Calculated properties

| Formula | Symmetry | Case | Theory | Remark | Maximum zone-center phonon frequency (no LO-TO splitting) [cm⁻¹] |
|---|---|---|---|---|---|
| Pb2TiSnO6 | P4mm | - | MACE-MPA-0+D3(BJ) (machine-learned potential) | without LO-TO splitting | 747 |
| 1T-PtTe2 | - | -0.5% biaxial strain in the (10-10) plane | MACE-MPA-0 (machine-learned potential) | without LO-TO splitting | 161 |